Computed values

formula & space group & system & theory & result \\
\hline
ordered Zn$_3$Ga$_{0.5}$Al$_{1.5}$O$_6$ & Cm, No. 8 & +1% biaxial strain parallel to (001) & r²SCAN & maximum first-shell bond length around aluminum 2.042 Å; ε$_{zz}$ (z normal to the (001) plane) -1.118 % \\
ZrGa2-type Al$_2$Ti & - & [010] axis strained uniaxially by +2% & GGA-PBE & maximum first-shell bond length around aluminum 2.929 Å; ⟨ε$_⊥$⟩ -0.424 % \\
Fe$_3$Ni$_3$AlSb (iron nickel aluminum antimonide) & Amm2, No. 38 & +0.75% biaxial strain parallel to (001) & GGA-PBEsol & maximum first-shell bond length around aluminum 2.619 Å; ε$_{zz}$ (z normal to the (001) plane) -0.609 % \\
Ti6Co3Al7 & Pmm2 & at 15 GPa & GGA-PBE & maximum first-shell bond length around aluminum 2.831 Å; volumetric change -9.254 % \\
AlIn$_2$AsSb$_2$ & F222, No. 22 & - & GGA-PBEsol & maximum first-shell bond length around aluminum 3.080 Å \\
Al$_2$Cu intermetallic & C2/m, No. 12 & -0.5% biaxial strain parallel to (001) & r²SCAN & maximum first-shell bond length around aluminum 2.829 Å; ε$_{zz}$ (z normal to the (001) plane) 0.667 % \\
Al$_2$B$_3$N$_5$ & C2, No. 5 & +3% biaxial strain parallel to (001) & GGA-PBEsol & maximum first-shell bond length around aluminum 1.888 Å; ε$_{zz}$ (z normal to the (001) plane) -1.673 % \\
In4AlP2Sb3 & Imm2 & -0.5% biaxial strain in the (001) plane & r²SCAN & maximum first-shell bond length around aluminum 2.662 Å; ε$_{zz}$ (z normal to the (001) plane) 0.528 % \\
AlB$_7$N$_8$ & Fmm2, No. 42 & at a pressure of 0.5 GPa & r²SCAN+D3(BJ) & maximum first-shell bond length around aluminum 1.650 Å; volumetric change -1.340 % \\
Al$_3$BN$_4$ & Pm, No. 6 & at a pressure of 4 GPa & GGA-PBE & maximum first-shell bond length around aluminum 1.948 Å; volumetric change -1.788 % \\
AlB$_3$N$_4$ & Imm2, No. 44 & at a pressure of 0.5 GPa & PBE+D3(BJ) & maximum first-shell bond length around aluminum 1.697 Å; volumetric change -1.502 % \\
CoAl$_7$ intermetallic & Pmmm, No. 47 & +1% biaxial strain parallel to (001) & GGA-PBEsol & maximum first-shell bond length around aluminum 2.930 Å; ε$_{zz}$ (z normal to the (001) plane) -0.722 % \\